First-principles data

crystal, case, functional, remark, X-ray absorption cross-section σ at O K-edge peak 1 of 2 [Mb], "σ_peak (O K-edge, 2nd of 2 peaks) [Mb]"
amorphous InGaZnO4 (cooled at 270 K/ps), "O atom (neighbours Zn at 1.96 Å (which has 4 O), In at 2.10 Å (6 O), Zn at 2.14 Å (4 O), In at 2.20 Å (6 O)), defect-free, quenched sample 6, 1 eV broadening, energy scale calibrated to ZnO's measured peak", r²SCAN with half a core hole, not checked against measurements; a learned potential made the glass, 0.91, 1.17